Calculated properties

PBEsol gives the (100) AgCu7N16P8 surface [I-4, No. 82] an E_vac − EF of 5.44 eV.
r²SCAN+rVV10 gives the (110) C4CaCr4 surface [I4/m, No. 87] an E_vac − EF of 2.15 eV.